Nb3TaB2C2 (space group Cm)
functional: WC
remark: doubtful: it includes the strain energy of another functional's geometry
energy of mixing from TaNb3B4 and TaNb3C4 in the Cm structure: 350.4 meV/atom

Nb3TaBC3 (space group Cm)
functional: PET-OMat-S (machine-learned potential)
remark: doubtful: the cell and its end members may not have kept one structure
energy of mixing from TaNb3B4 and TaNb3C4 in the Cm structure: 450.5 meV/atom